{"compound": "K2RbYI6", "space_group": "R3", "method": "PBEsol", "remark": "without LO-TO splitting", "maximum zone-center phonon frequency (no LO-TO splitting) [1/cm]": 159}
{"compound": "B20 CoSi", "space_group": "P213", "system": "+3% uniaxial strain along [111], other dimensions held", "method": "PBEsol", "strain-induced change in total energy [meV atom⁻¹]": 11.40, "uniaxial stress σ (positive in tension) [GPa]": 11.09}
{"compound": "TeCl3", "space_group": "Cm, monoclinic", "system": "at 2 GPa", "method": "DSH", "calculated smallest valence-to-conduction band gap at the same k-point [eV]": 4.571}
{"compound": "NbW", "space_group": "Fd-3m, cubic", "system": "under uniaxial strain of -3% in the [001] direction", "method": "MVS", "electronic DOS in a window of about ±0.2 eV centered on the Fermi energy [states/eV per atom]": 0.645, "average Fermi velocity [10⁵ m/s]": 7.125}